Computed values

Task: estimate the PBEsol on r²SCAN geometries result for Sb on Ta's site in amorphous Cu50Ta50 (mean over sites) (remark: not checked against measurements; a learned potential made the glass; only 2 sites gave a value).
Answer: formation energy of the substitutional atom, bulk Sb and Ta references 0.06 eV

Task: estimate the transition-state theory on rev-vdW-DF2//r²SCAN+rVV10 result for the etch step (*Si)3SiBr + HCl(g) → (*Si)2SiBrCl + *SiH (HCl breaking the Si-Si back bond) on Si(111), with one H on each top Si atom (1.15 nm² cell) (remark: r2SCAN+rVV10 missed its lab check on barriers; a higher saddle may lie on the way; a lower path may exist; other bonds change too).
Answer: log₁₀ of the barrier-crossing rate (s⁻¹ per free site) from the gas phase at 25 °C and 1 Torr -26.7, log₁₀ of the barrier-crossing rate (s⁻¹ per free site) from the gas phase at 250 °C and 1 Torr -14.1, log₁₀ of the barrier-crossing rate (s⁻¹ per free site) from the gas phase at 600 °C and 1 Torr -7.2, log10 of the forward rate constant (s⁻¹) at 25 °C, starting from the adsorbed reactant -20.6 and log10 of the forward rate constant (s⁻¹) at 250 °C, starting from the adsorbed reactant -6.8

Task: estimate the r²SCAN+rVV10 result for a surface Zr atom (bonded to 6 O, and to O of the adsorbate; 1.3 Å below the adsorbate-free surface's top heavy atom) beside intact adsorbed H2O2 on clean monoclinic ZrO$_{2}$(-111) slab (adsorbed at a surface density of 0.75 × 10¹⁴ per cm²) (remark: at best metastable, as a reacted form is lower).
Answer: d$_{min}$(Zr–O) 2.09 Å, d$_{max}$(Zr–O) 2.20 Å and d(Zr–O_ads) 2.28 Å

Q: What does HSE06 ΔSCF on r²SCAN+rVV10 geometries give for a surface Si atom (bonded to F and 3 O, and to N of the adsorbate; 1.4 Å below the adsorbate-free surface's top heavy atom) beside intact adsorbed 1,2,4-triazole on F-terminated amorphous SiO$_{2}$ (4.1 F nm⁻²) (adsorbed at a surface density of 0.69 × 10¹⁴ per cm²) (remark: its lab check passed, but had no case like this; one small patch, and a learned potential made the glass; the surface is metastable, as it has a lower form)?
A: The Si 2p3/2 binding energy (referenced to the vacuum level of the adsorbate-free surface, calibrated to one measured line) is 109.61 eV and the ΔBE(Si 2p3/2) vs. the substrate peak is 0.04 eV.